## Se vacancy with one F atom added, near the a-Al2O3/ML-WSe2 interface, 1.6 Å from interface 1, on the WSe2 monolayer side
HISS results
remark: one site in one model; one charge is only metastable; the same calculation in HSE06 missed its lab check
E_t − E_V (-2/-3, ML WSe2): 2.13 eV